DFT results

Compound & Space group & Theory & Elastic constant (C44) [GPa] & Elastic constant (C55) [GPa] & Elastic constant (C66) [GPa] & Elastic constant (C15) [GPa] & Elastic constant (C25) [GPa] & Elastic constant (C35) [GPa] \\
\hline
monoclinic NaCrGe$_{2}$O$_{6}$ & C2/c, No. 15 & r2SCAN+U & 61.5 & 29.8 & 77.0 & 28.3 & 18.9 & 16.4 \\